| Formula | Space group | Method | min. optical phonon freq. at Γ (imag. as negative) [cm^-1] |
|---|---|---|---|
| Mg₂ZnAs₂ | I4/mmm, No. 139 | PET-OMat-S (machine-learned potential) | 11.89 |